Simulation summary

orthorhombic ordered ZnTe0.8S0.2 (Imm2) by r2SCANh -> magnetic moment 0.0 μB/atom